Calculated properties

Compound; Symmetry; System; Method; Result
Co2PdNi2; C2/m; -; optB88-vdW; "density of states within about 0.2 eV of the Fermi level 1.143 states/eV per atom; spin polarisation near the Fermi level -74.66 %; largest spin moment on one atom 1.685 μB"
HfPtPdCu; I-4m2; -; DFT-r2SCAN; "density of states within about 0.2 eV of the Fermi level 0.349 states/eV per atom; mean Fermi velocity 5.782 10⁵ m/s; Drude plasma energy (mean over directions) 4.803 eV; Drude plasma energy (in the basal plane) 4.185 eV; Drude plasma energy (along c) 5.845 eV; resistivity times mean free path, ρλ (mean over directions) 14.10 10⁻¹⁶ Ω m²"
ZrMoC; P31m; at the lattice parameters of TiMoC; DFT-HSE06; density of states within about 0.2 eV of the Fermi level 0.393 states/eV per atom
BaZn3Ga; I4mm; -; DFT-r2SCAN; "density of states within about 0.2 eV of the Fermi level 0.535 states/eV per atom; Drude plasma energy (mean over directions) 4.874 eV; Drude plasma energy (in the basal plane) 4.840 eV; Drude plasma energy (along c) 4.943 eV; resistivity times mean free path, ρλ (mean over directions) 14.46 10⁻¹⁶ Ω m²; resistivity times mean free path, ρλ (in the basal plane) 13.57 10⁻¹⁶ Ω m²"